Crystal	Space group	Case	Functional	Workfunction [eV]
Sc3P2Te	P63/mmc	(10-10) surface	r2SCAN	3.78
nickel palladium germanide Ni₇PdGe₈	P1̄	(112̄) slab, no spin	r2SCAN	4.91
intermetallic HfIn(022̄1)	R3̄m	-	r2SCAN	4.02
Mg8Au6Al	R-3	(2-1-13) surface	r2SCAN	3.66
Y₂B₄C(103)	Immm	-	r2SCAN	3.26
intermetallic Cs₈NaAu₆(112̄0)	R3̄	-	PBEsol	1.91
intermetallic MnRh₄(121)	I4/m	-	r2SCAN	4.88
intermetallic Hf₂NiGa₃(112̄3)	R3̄m	no spin	PBEsol	4.15
intermetallic TiWZn(001)	P4/nmm	-	r2SCAN	4.36
cobalt zinc silicide Co₂ZnSi	P4/mmm	(110) slab	r2SCAN	4.84
Zr₈C₃O₂(0001)	R3̄m	-	r2SCAN	4.33
hafnium aluminum nitride Hf₅Al₃N	P6₃/mcm	(213̄2) slab	r2SCAN	3.63
Sc₅GeSe₅(010)	C2/m	-	r²SCAN+rVV10	3.86
vanadium germanide V₅Ge₃	P6₃/mcm	(112̄1) slab	r2SCAN	4.17
zirconium oxide Zr₃O	Cmmm	(021) slab	r2SCAN	3.65
intermetallic LaNiIn₄(112)	Cmcm	no spin	r²SCAN+rVV10	4.03